{"compound": "SnSiO4", "space_group": "I41md", "method": "DFT (LDA)", "elastic stiffness constant C33 [GPa]": 595.8, "elastic stiffness constant C44 [GPa]": 123.2, "polycrystalline Poisson's ratio ν (Hill average)": 0.308, "longitudinal sound speed in the polycrystalline material [km/s]": 7.931, "aggregate shear-wave velocity VS [km/s]": 4.180, "θD^el [K]": 649.9}
{"compound": "BN", "space_group": "No. 187", "method": "DFT (LDA)", "elastic stiffness constant C33 [GPa]": 36.34, "elastic stiffness constant C44 [GPa]": 7.23}
{"compound": "MgTiO3", "space_group": "No. 148", "system": "with the lattice vectors of MgSiO3", "method": "DFT-PBEsol", "elastic stiffness constant C33 [GPa]": 410.7, "elastic stiffness constant C44 [GPa]": 121.3}
{"compound": "ordered ZnSe0.5Te0.5", "space_group": "No. 160", "method": "DFT-PBEsol", "elastic stiffness constant C33 [GPa]": 104.4, "elastic stiffness constant C44 [GPa]": 22.38, "polycrystalline Poisson's ratio ν (Hill average)": 0.302, "longitudinal sound speed in the polycrystalline material [km/s]": 4.039, "aggregate shear-wave velocity VS [km/s]": 2.150, "θD^el [K]": 244.1}